Calculated properties

formula; system; method; remark; result
silanol-terminated SiO2 (α-cristobalite, (101) face) with 4.9 single ≡Si–OH sites per nm²; "surface O atom (bonded to Si, and to Mo of the adsorbate; 0.4 Å below the adsorbate-free surface's top heavy atom) beside the adsorbed product of the step O-Mo(NtBu)2(NMe2)* + O → O-Mo(NtBu)2(NMeCH2)* + OH (earlier: Mo(NtBu)2(NMe2)2 binds at O-H and loses NMe2 as HNMe2), at a coverage of 0.61/nm²"; PBEsol ΔSCF on r2SCAN+rVV10 geometries; "its lab check passed, but had no case like this; the product may have lower forms"; "O 1s core-electron binding energy (CEBE) from the adsorbate-free substrate's vacuum level on a scale anchored to one measured line 536.46 eV; binding energy offset of the oxygen 1s photoemission peak from the substrate's own peak -1.49 eV"
non-crystalline Al2O3 carrying 7.2 OH per nm² of surface; "surface O atom (bonded to Al, and to Si of the adsorbate; accepting an H bond from O; 0.4 Å below the adsorbate-free surface's top heavy atom) beside reacted SiMeCl3 (split into CH3Cl2Si (on O) and Cl (with no bond to the surface)), at a coverage of 0.90/nm²"; PBEsol ΔSCF on r2SCAN+rVV10 geometries; "its lab check passed, but had no case like this; one small patch, and a learned potential made the glass; the surface is metastable, as it has a lower form; other products may be lower"; "O 1s core-electron binding energy (CEBE) from the adsorbate-free substrate's vacuum level on a scale anchored to one measured line 536.69 eV; binding energy offset of the oxygen 1s photoemission peak from the substrate's own peak 0.65 eV"
a-HfO2 with F coverage of 6.7 nm⁻²; "surface O atom (bonded to 3 Hf; 2.7 Å below the surface's top heavy atom; one of 12 alike)"; PBEsol ΔSCF on r2SCAN+rVV10 geometries; "its lab check passed, but had no case like this; one small patch, and a learned potential made the glass; the surface is metastable, as it has a lower form"; "O 1s XPS binding energy on the vacuum scale with single-line experimental calibration 535.88 eV; binding energy offset of the oxygen 1s photoemission peak from the substrate's own peak 0.10 eV"